Computed values

Within r2SCAN, Ge5Sb3 (space group #221) is found to have a formation enthalpy of 0.28 eV per atom.